Calculated properties

formula, theory, result
Pt3Sn/Ru(0001) surface at 200 Pa and 170 °C, VASP (RPBE), lowest energy of exchange with the subsurface layer 1.06 eV; energy barrier for the OH + H reaction 0.75 eV; log10 of the cleaning time in s 2.88
"osmium (0001) facet at a temperature of 25 °C, a pressure of 100 Pa and a strain of +0.5%", VASP (RPBE), lowest energy of exchange with the subsurface layer 0.00 eV; ΔE‡(O + H) 1.49 eV; log10 of the cleaning time in s 11.1
Pt/Ru(0001) under −1.5% strain at 400 °C and 100 Pa, our DFT code (PBE), lowest energy of exchange with the subsurface layer 0.48 eV; ΔE‡(O + H) 0.65 eV; energy barrier for the OH + H reaction 0.25 eV; log10 of the cleaning time in s -5.43